Computed values

Formula & Space group & Case & Functional & Remark & Result \\
\hline
lone Ru ad-atom directly on InP(110), with no layer in between & - & - & r2SCAN+rVV10 & - & shortest interatomic distance to P at the top of the lowest hopping barrier 2.27 Å; perpendicular height at the transition state for the most favourable hop, referenced to the clean surface's highest atom -0.34 Å; Bader charge in the transition state (TS) of the easiest hop -0.02 e; adatom spin moment magnitude (Hirshfeld) at the lowest-barrier hopping saddle point 1.53 μB \\
a-InZnO (In:Zn = 5:1) & - & In atom (bonded to 6 O at 2.13 to 2.32 Å) (the lower in coupling of 2 such), quenched sample no. 1, free of defects & r²SCAN & such values missed their lab check, which had only other elements; a learned potential made the glass & quadrupole coupling constant C_Q of ¹¹⁵In -164 MHz; EFG tensor asymmetry 0.28 \\
MoCp(CO)2(NO) adsorbed on Mo(110) precovered with 9.1 NH per nm² & - & in-plane cell area 1.75 nm² & r2SCAN+rVV10//rev-vdW-DF2 & the same calculation in rev-vdW-DF2 missed its lab check on clean surfaces & E$_{ad}$ (negative = bound) -5.93 eV \\
the gas-phase dissociative electron attachment e⁻ + SiH(NH2)2 → SiH(NH2)⁻ + NH2 & - & - & r2SCAN-D4//ωB97X-D3(BJ) & not checked against measurements & thermochemical threshold E$_{th}$(0 K) 2.75 eV \\
an N vacancy near the interface of Al2O3 on GaN(0001) & - & 6.2 Å into the GaN from interface 2, the N face, (000-1), of GaN against Al2O3, total charge +2, reaction: H in the N vacancy → the vacancy + H on a nearby anion & HSE & one path at one site in one model; not checked against measurements & activation barrier in the forward direction 2.29 eV \\
CO$_2$* → CO* + O* on the Al-terminated RuAl(100) surface & - & - & optB88-vdW//rev-vdW-DF2 & not checked against measurements & reaction energy with each species adsorbed separately 0.27 eV \\
the gas-phase dissociation MnS⁺ → Mn⁺ + S & - & - & ωB97M-V//ωB97X-D3(BJ) & not checked against measurements; spin-contaminated & energy change on dissociation at 0 K 2.35 eV \\
cubic LuAl$_2$ & Fd-3m & atomic site-swapping disorder, long-range atomic order 0.01, ordered limit 1, random limit 0 & GGA-PBEsol & the lattice partly rebuilt itself on relaxing; a cell changed shape, which a film might not allow & density of states at the Fermi level 0.57 states/(eV atom); ΔE per atom with respect to the ideal crystal 0.267 eV per atom \\